Calculated properties

| formula | space group | functional | CBM effective mass [m_e] |
|---|---|---|---|
| Al1 O6 Ta1 Ti1 | P4_2nm | TM | 1.31 |